{"compound": "subsurface interstitial O under the Si/Ti-terminated C54-TiSi2(131) surface", "system": "axes a < b < c, the most weakly bound atom of an adsorbed layer of 5.4 O atoms/nm² (4 per cell), with the others left on the surface, most stable site 2.15 to 4.3 Å deep", "method": "BEEF-vdW on rescaled rev-vdW-DF2 geometries", "remark": "the same calculation in rev-vdW-DF2 missed its lab check on pure metals", "energy relative to the adsorbed state O* [eV]": 2.79}